Within DFT (r2SCAN), LaSeO3F (P-1) is found to have an effective mass of electrons of 2.65 m_0.

TiAs2S6 (R3) (-1.5% biaxial strain in the (0001) plane) was studied in rVV10, where its lowest ω_opt(Γ) (< 0 if imaginary) equals 85.81 cm⁻¹.

Within DFT (r2SCAN), Pd8Te (I4/mmm) (-2% uniaxial strain along [001]) is found to have an avg. transverse strain εT of 0.911 %.

CdAl2O4 (Pnma) was studied in DFT (PBEsol), where its Debye characteristic temperature from elastic data equals 662.9 K.

Within DFT (r2SCAN), PtNiCoAl3 (P4mm) is found to have a lowest ω_opt(Γ) (< 0 if imaginary) of 83.75 cm⁻¹.

FrK3Cl4 (Cmmm) was studied in PET-MAD-S 1.6 (machine-learned potential), where its shear modulus (VRH average) equals 9.81 GPa, its isotropic Young's modulus in the Voigt–Reuss–Hill (VRH) scheme equals 24.63 GPa, its Voigt-Reuss-Hill Poisson ratio ν_VRH equals 0.255, its longitudinal acoustic velocity (polycrystalline average) equals 3.238 km s⁻¹, its S-wave velocity of the polycrystalline material equals 1.857 km s⁻¹ and its Debye characteristic temperature from elastic data equals 187.4 K.

Within HSEsol, BeHg4S4Te (R3m) is found to have a calculated energy gap of 0.00 eV.

Within DFT (r2SCAN), BiCu2Sn4 (R-3m) is found to have an E_f of 0.12 eV per atom.